{"formula": "ordered W0.8Mo0.2", "sg": "C2/m", "case": "biaxially strained by +1.6% in the (100) plane", "xc": "GGA-PBEsol", "electronic DOS in a window of about ±0.2 eV centered on the Fermi energy [states/eV per atom]": 0.497, "strain energy [meV atom⁻¹]": 13.04, "mean in-plane stress (negative in compression) [GPa]": 8.332}
{"formula": "TaMoS4", "sg": "P-6m2", "xc": "r2SCAN+rVV10", "electronic DOS in a window of about ±0.2 eV centered on the Fermi energy [states/eV per atom]": 0.375}
{"formula": "SiC", "sg": "P6_3/mmc", "case": "[11-20] axis strained uniaxially by +2%", "xc": "LDA", "electronic DOS in a window of about ±0.2 eV centered on the Fermi energy [states/eV per atom]": 0.112, "strain energy [meV atom⁻¹]": 5.625, "axial stress under uniaxial loading (tensile positive) [GPa]": 10.71}
{"formula": "CoNiSi2", "sg": "P2_1", "case": "[100] axis strained uniaxially by -2%", "xc": "GGA-PBEsol", "electronic DOS in a window of about ±0.2 eV centered on the Fermi energy [states/eV per atom]": 0.395, "strain energy [meV atom⁻¹]": 3.525, "axial stress under uniaxial loading (tensile positive) [GPa]": -5.315}
{"formula": "WVS4", "case": "freestanding sheet, -1.5% equibiaxial in-plane strain", "xc": "GGA-PBE", "electronic DOS in a window of about ±0.2 eV centered on the Fermi energy [states/eV per atom]": 0.528, "strain energy [meV atom⁻¹]": 6.794, "mean in-plane 2D stress (positive = tensile) [N/m]": -2.380}
{"formula": "Ti5Nb", "sg": "Pmmm", "case": "+2.4% biaxial strain in the (010) plane, other dimensions held", "xc": "optB88-vdW", "electronic DOS in a window of about ±0.2 eV centered on the Fermi energy [states/eV per atom]": 1.931, "mean in-plane stress (negative in compression) [GPa]": 5.501}
{"formula": "TlHg3", "sg": "Pm-3m", "xc": "GGA-PBE", "electronic DOS in a window of about ±0.2 eV centered on the Fermi energy [states/eV per atom]": 0.291}
{"formula": "NaNiSe2", "sg": "C2/c", "case": "(001)-plane biaxial strain: +2%, cell clamped out of plane", "xc": "GGA-PBEsol", "electronic DOS in a window of about ±0.2 eV centered on the Fermi energy [states/eV per atom]": 0.708, "strain energy [meV atom⁻¹]": 3.725, "mean in-plane stress (negative in compression) [GPa]": 1.524}
{"formula": "RuRhCo2", "sg": "Cmmm", "xc": "RPBE", "electronic DOS in a window of about ±0.2 eV centered on the Fermi energy [states/eV per atom]": 1.324, "mean Fermi speed [10⁵ m/s]": 3.615, "spin polarization near E_F [%]": -3.17, "largest on-site spin moment [μB]": 0.957}
{"formula": "Li2AuGa", "sg": "F-43m", "case": "under an applied pressure of 5 GPa", "xc": "r²SCAN", "electronic DOS in a window of about ±0.2 eV centered on the Fermi energy [states/eV per atom]": 0.269, "mean Fermi speed [10⁵ m/s]": 11.22}
{"formula": "VWC", "sg": "Pmn2_1", "case": "[100] axis strained uniaxially by +0.8%", "xc": "RPBE", "electronic DOS in a window of about ±0.2 eV centered on the Fermi energy [states/eV per atom]": 0.537}
{"formula": "L10 NiFe", "sg": "P4/mmm", "case": "(001)-plane biaxial strain: +2.4%, cell clamped out of plane", "xc": "GGA-PBEsol", "electronic DOS in a window of about ±0.2 eV centered on the Fermi energy [states/eV per atom]": 0.655, "mean Fermi speed [10⁵ m/s]": 4.579, "spin polarization near E_F [%]": -47.64, "largest on-site spin moment [μB]": 2.623, "strain energy [meV atom⁻¹]": 16.09, "mean in-plane stress (negative in compression) [GPa]": 9.650, "lab value": "unstrained Fe0.5Ni0.5 (alloy, Fm-3m): ordered moment 2.6 μB (for Fe, neutron diffraction and magnetometry)"}
{"formula": "Ti4CoAlN2", "sg": "P-6m2", "case": "under an applied pressure of 4.5 GPa", "xc": "r²SCAN", "electronic DOS in a window of about ±0.2 eV centered on the Fermi energy [states/eV per atom]": 0.709}
{"formula": "NbMoSe4", "sg": "Cm", "case": "[100] axis strained uniaxially by +1.5%", "xc": "rev-vdW-DF2", "electronic DOS in a window of about ±0.2 eV centered on the Fermi energy [states/eV per atom]": 0.636, "strain energy [meV atom⁻¹]": 0.622, "axial stress under uniaxial loading (tensile positive) [GPa]": 0.687}
{"formula": "Sr2MgIrO6", "sg": "Fm-3m", "xc": "LDA", "electronic DOS in a window of about ±0.2 eV centered on the Fermi energy [states/eV per atom]": 0.618}
{"formula": "Sr2FeO2I2", "case": "freestanding sheet", "xc": "RPBE+U", "electronic DOS in a window of about ±0.2 eV centered on the Fermi energy [states/eV per atom]": 0.189, "spin polarization near E_F [%]": -80.34, "largest on-site spin moment [μB]": 3.672}
{"formula": "bcc Sr", "xc": "optB88-vdW", "electronic DOS in a window of about ±0.2 eV centered on the Fermi energy [states/eV per atom]": 1.309, "mean Fermi speed [10⁵ m/s]": 2.762, "elastic stiffness constant C11 [GPa]": 10.80, "elastic stiffness constant C12 [GPa]": 11.30, "elastic stiffness constant C44 [GPa]": 10.38}
{"formula": "FeCoMn2", "sg": "Fm-3m", "xc": "GGA-PBEsol", "electronic DOS in a window of about ±0.2 eV centered on the Fermi energy [states/eV per atom]": 0.989, "mean Fermi speed [10⁵ m/s]": 2.677, "spin polarization near E_F [%]": 76.03, "VRH shear modulus G [GPa]": 106.3, "E_VRH [GPa]": 277.3, "elastic stiffness constant C11 [GPa]": 313.6}
{"formula": "hcp Mg", "sg": "P6_3/mmc", "case": "under an applied pressure of 0.5 GPa", "xc": "r²SCAN", "electronic DOS in a window of about ±0.2 eV centered on the Fermi energy [states/eV per atom]": 0.382, "intraband plasma frequency ω_p (isotropic average) [eV]": 7.392, "ab-plane unscreened plasma frequency [eV]": 7.165, "Drude plasma energy ħω_p along the c axis [eV]": 7.827, "orientation-averaged ρλ product [10⁻¹⁶ Ω m²]": 10.43, "ρ_0λ within the basal plane [10⁻¹⁶ Ω m²]": 10.91}
{"formula": "Cu3Au-type AuAg3", "xc": "WC", "electronic DOS in a window of about ±0.2 eV centered on the Fermi energy [states/eV per atom]": 0.263}
{"formula": "rock-salt TiN", "xc": "optB86b-vdW", "electronic DOS in a window of about ±0.2 eV centered on the Fermi energy [states/eV per atom]": 0.420, "mean Fermi speed [10⁵ m/s]": 7.055}
{"formula": "TaAsCl", "case": "freestanding sheet, +3.2% uniaxial strain along the shortest lattice vector, other dimensions fixed", "xc": "GGA-PBE", "electronic DOS in a window of about ±0.2 eV centered on the Fermi energy [states/eV per atom]": 0.672, "uniaxial membrane stress (negative in compression) [N/m]": 0.897}
{"formula": "ScRuZn2", "sg": "Fm-3m", "xc": "r²SCAN", "electronic DOS in a window of about ±0.2 eV centered on the Fermi energy [states/eV per atom]": 1.000, "mean Fermi speed [10⁵ m/s]": 3.639}
{"formula": "AuAgGa6", "sg": "R-3m", "xc": "revPBE", "electronic DOS in a window of about ±0.2 eV centered on the Fermi energy [states/eV per atom]": 0.353}
{"formula": "TiCrBi", "sg": "P-62m", "xc": "rev-vdW-DF2", "remark": "doubtful", "electronic DOS in a window of about ±0.2 eV centered on the Fermi energy [states/eV per atom]": 0.824, "spin polarization near E_F [%]": 35.59, "largest on-site spin moment [μB]": 2.944}
{"formula": "SbPbO2", "sg": "P6_3/mmc", "xc": "TPSS", "electronic DOS in a window of about ±0.2 eV centered on the Fermi energy [states/eV per atom]": 0.315}
{"formula": "Sr2FePtO6", "sg": "P4/mmm", "xc": "LAK", "electronic DOS in a window of about ±0.2 eV centered on the Fermi energy [states/eV per atom]": 0.366, "spin polarization near E_F [%]": -42.46, "largest on-site spin moment [μB]": 3.685}
{"formula": "FePdAsCl", "sg": "Pmm2", "case": "on the lattice of FeNiAsCl", "xc": "rev-vdW-DF2", "electronic DOS in a window of about ±0.2 eV centered on the Fermi energy [states/eV per atom]": 0.652, "mean Fermi speed [10⁵ m/s]": 2.476, "spin polarization near E_F [%]": -28.26, "largest on-site spin moment [μB]": 2.705}
{"formula": "WTiS3Se", "sg": "P3m1", "case": "under an applied pressure of 6 GPa", "xc": "WC", "electronic DOS in a window of about ±0.2 eV centered on the Fermi energy [states/eV per atom]": 0.293}
{"formula": "MnFeNi", "sg": "I4mm", "xc": "GGA-PBEsol", "remark": "not the ground state", "electronic DOS in a window of about ±0.2 eV centered on the Fermi energy [states/eV per atom]": 1.442, "mean Fermi speed [10⁵ m/s]": 2.213, "spin polarization near E_F [%]": 45.21, "largest on-site spin moment [μB]": 2.239}
{"formula": "ordered NiGe0.25Si0.75", "sg": "R3", "case": "biaxially strained by +3% in the (0001) plane", "xc": "GGA-PBE", "remark": "doubtful", "electronic DOS in a window of about ±0.2 eV centered on the Fermi energy [states/eV per atom]": 0.366}
{"formula": "RbSn2PCl6", "sg": "P4/mmm", "case": "biaxially strained by -2.4% in the (100) plane", "xc": "GGA-PBEsol", "electronic DOS in a window of about ±0.2 eV centered on the Fermi energy [states/eV per atom]": 1.377, "strain energy [meV atom⁻¹]": 8.375, "mean in-plane stress (negative in compression) [GPa]": -1.957}